First-principles data

CaAgZnSi<sub>2</sub> in I-4m2, #119, +3% biaxial strain parallel to (001) by HSE06 => D(E) averaged from about 0.2 eV below to about 0.2 eV above E<sub>F</sub> 0.167 states/eV per atom, average in-plane stress (σ<sub>xx</sub> + σ<sub>yy</sub>)/2 (tensile > 0) 3.986 GPa
Sn2S3Te in Pm by rev-vdW-DF2 => D(E) averaged from about 0.2 eV below to about 0.2 eV above E<sub>F</sub> 0.222 states/eV per atom